DFT results

non-crystalline In–Ga–Zn oxide with [In]:[Ga]:[Zn] = 10:1:1, In atom (bonded to 6 O; 2.56 Å from the defect) at interstitial H (charge -1; as a hydroxyl; nearest metals In at 2.6 Å, Zn at 2.6 Å, In at 2.7 Å, In at 2.8 Å and Zn at 2.9 Å) | DFT (r2SCAN) (remark: such values missed their lab check, which had only other elements; a learned potential made the glass; it may ionize in a larger cell; metals trap two of the electrons, and in HSE06 such forms are almost never as stable as charge +1) | ¹¹⁵In quadrupolar coupling constant C_Q 138 MHz | asymmetry η$_{Q}$ of the quadrupole coupling tensor 0.82
single Co atom on suspended graphene with one C vacancy and N substituted at all 3 rim sites, at the site where it adsorbs | r2SCAN+rVV10 | Bader charge of Co 0.88 e | minimum Co–N separation 1.83 Å
gas-phase reaction Rh(EtCp)(chd) → Rh(cyclo[CH2CHCHCHCHCH]) + EtCpH, EtCpH: 1-ethylcyclopentadiene, chd: 1,3-cyclohexadiene | rev-vdW-DF2//PBE0-D3(BJ) (remark: not checked against measurements; a ground state's spin is unsure) | enthalpy of reaction at 298 K 340.1 kJ/mol
amorphous indium-gallium oxide (3:1 In:Ga), O atom (bonded to 4 In; 3.75 Å from the defect) at an O vacancy holding two H (charge 0; as two H on metals; the missing O was bonded to 1 In and 2 Ga; nearest metals Ga at 1.8 Å, In at 2.2 Å, Ga at 2.5 Å, Ga at 2.9 Å and Ga at 3.5 Å) | DFT (r2SCAN) (remark: such values missed their lab check; a learned potential made the glass) | NQCC C_Q for ¹⁷O 3.69 MHz | asymmetry η$_{Q}$ of the quadrupole coupling tensor 0.16
a single Pd adatom on one layer of pseudomorphic Pd on Cu(111) | r2SCAN+rVV10 (remark: not checked against measurements; the adatom is metastable, as it's lower once it enters or rearranges the surface; the added element's arrangement is assumed) | activation energy for adatom exchange with a surface atom 0.876 eV
WF$_{6}$ precursor or reactant on a fluorinated monoclinic ZrO$_{2}$(-111) surface with 18.0 fluorine atoms per nm², 0.75 intact molecules per nm² | r2SCAN+rVV10 (remark: the surface is metastable, as it has a lower form) | length of the shortest adsorbate-to-surface F-Zr bond 2.47 Å | largest change in W-F bond length on adsorption 0.055 Å
zinc oxide (ZnO), N$_\text{O}$-Zn$_\text{i}$, charge +2, spin 1/2, about C1 symmetry, nucleus: Zn with 3 O at 1.91 to 2.00 Å and 1 N at 2.20 Å, 2.2 Å from the atom with the most spin | hybrid DFT (HSE06) (remark: the isotropic part lacks core polarization) | zinc-67 hyperfine interaction along the principal axis of weakest coupling -11.7 MHz | intermediate-magnitude principal value of the ⁶⁷Zn hyperfine tensor -24.3 MHz | zinc-67 hyperfine interaction along the principal axis of strongest coupling -27.3 MHz
non-crystalline In–Ga–Zn oxide with [In]:[Ga]:[Zn] = 2:1:1, O atom (bonded to 2 In and 1 Ga; 3.24 Å from the defect) at interstitial H (charge -1; as H on metal; nearest metals Ga at 1.6 Å, Zn at 2.4 Å, In at 2.7 Å, In at 3.3 Å and In at 3.3 Å) | LAK on r2SCAN geometries (remark: such values missed their lab check; a learned potential made the glass; usually not the lowest form at this charge) | NQCC C_Q for ¹⁷O 4.43 MHz